At the RPBE level, the Ti-decorated Σ9 [1-10] (221) symmetrical tilt GB in CsCl-type NiAl (Ti on Ni sites) (1.35 solute atoms/nm²) (remark: not checked against measurements; a lower structure may exist) shows a segregation energy from the same sort of site in bulk NiAl (negative if bound) (most stable site) of -1.09 eV.